{"formula": "180° DW on (010) in o-ZrO2 (Pca21)", "case": "with the tetragonal pattern reversed and the polar layers in register, which is locally Pbca, strained across the polar axis by 0% along a and +1.5% along b", "xc": "r2SCAN+rVV10", "mean bond length of Zr (inside a domain) [Å]": 2.167, "mean bond length of Zr (at the wall) [Å]": 2.165, "mean bond length of Zr (at the moving wall's transition state) [Å]": 2.207}